formula	theory	E_f [eV/atom]
layered perovskite Li₂La₂Ti₃O₁₀	r2SCAN+rVV10	-3.4